* MoP (space group P-6m2), Ag on P's site: r2SCAN q_Bader(Ag) -0.43 e, μ(Ag) 0 μB, relaxation volume ΔV_rel 6.7 Å³, minimum Ag-Mo distance 2.60 Å, minimum Ag-P distance 3.09 Å
* NbN (space group P-6m2), Ag on N's site: r2SCAN q_Bader(Ag) -0.71 e, μ(Ag) 0.16 μB, relaxation volume ΔV_rel 16.8 Å³, minimum Ag-Nb distance 2.42 Å, minimum Ag-N distance 2.93 Å